Calculated properties

## NiAlSi [Cmce], (201) surface, no spin
DFT (r2SCAN) results
γ_surf: 1.56 J m⁻²

## InO(213̄0) [P6₃/mmc]
DFT (r2SCAN) results
γ_surf: 0.70 J m⁻²

## AgInTeSe(110) [I2₁2₁2₁]
DFT (r2SCAN) results
γ_surf: 0.30 J m⁻²

## ScCo₄In(110) [F4̄3m]
DFT (r2SCAN) results
γ_surf: 1.90 J m⁻²

## PON [I212121], (101) surface
DFT (r2SCAN) results
γ_surf: 1.27 J m⁻²

## BeSiB₂P₄(102) [I4̄]
DFT (r2SCAN) results
γ_surf: 1.47 J m⁻²

## SrMg₂Pd₂(103) [I4/mmm]
DFT (r2SCAN) results
γ_surf: 0.86 J m⁻²

## Sr₂SnO₄(101̄1) [P6̄2m]
DFT (r2SCAN) results
remark: may be polar
γ_surf: 1.15 J m⁻²

## CaMn₄O₅(001) [I4/m]
r2SCAN+U results
γ_surf: 0.74 J m⁻²

## Zn₃Si₂O₇(102̄) [P2₁]
DFT (r2SCAN) results
γ_surf: 0.71 J m⁻²

## BaThO₃(100) [Pnma]
DFT (r2SCAN) results
γ_surf: 0.98 J m⁻²

## Ga₅Al₇O₁₇(111̄) [Cm]
DFT (r2SCAN) results
γ_surf: 1.30 J m⁻²

## Ag₂HgO₂(302) [P2₁/c]
r2SCAN+rVV10 results
γ_surf: 0.71 J m⁻²

## Ga3OCl5 [P-1], (10-1) surface
r2SCAN+rVV10 results
γ_surf: 0.18 J m⁻²

## AgCuGa₂Te₂Se₂(001) [C2]
r2SCAN+rVV10 results
γ_surf: 0.59 J m⁻²

## ScSe(101̄2) [P6₃/mmc]
DFT (r2SCAN) results
γ_surf: 0.89 J m⁻²

## V3W6Mo2 [C2/m], (40-1) surface
DFT (r2SCAN) results
γ_surf: 3.59 J m⁻²

## Mn₂Co₄AlSn(0001) [R3̄m]
DFT (r2SCAN) results
γ_surf: 2.06 J m⁻²

## CaGa₂O₄(010) [Pnma]
DFT (PBEsol) results
γ_surf: 1.09 J m⁻²

## AlGe₈As(101̄1) [R3m]
r2SCAN+rVV10 results
remark: may be polar
γ_surf: 1.22 J m⁻²

## Fe₂Pd(103) [I4/mmm]
DFT (r2SCAN) results
γ_surf: 1.84 J m⁻²

## Tl₄SrTe₃(310) [I4/mcm]
DFT (r2SCAN) results
γ_surf: 0.29 J m⁻²

## Nb19Ge5 [P2/m], (10-3) surface
DFT (r2SCAN) results
γ_surf: 2.29 J m⁻²

## Zn₄In₂Te₅(101) [I4₁/amd]
r2SCAN+rVV10 results
γ_surf: 0.36 J m⁻²